Task: estimate the LAK on r2SCAN geometries result for an O atom (bonded to 2 In and 1 Ga; 3.51 Å from the defect) at an O vacancy holding two H (charge 0; as two H on metals; the missing O was bonded to 3 In and 1 Zn; nearest metals In at 1.8 Å, Zn at 2.0 Å, In at 2.2 Å, In at 2.6 Å and Ga at 3.5 Å) in a-InGaZnO$_{4}$ (remark: such values missed their lab check; a learned potential made the glass; includes a lasting rearrangement of the glass).
Answer: ¹⁷O NMR quadrupolar coupling parameter C_Q 5.53 MHz

Task: estimate the r2SCAN+rVV10 result for the reaction Si-O + HF → Si-F + H-O of one molecule with one Si-O bond in amorphous SiO2 (lowest found in a search over such bonds) (remark: this method missed its lab check on reaction energies; a learned potential made the glass).
Answer: E(product) − E(empty glass) − E(free molecule) -1.20 eV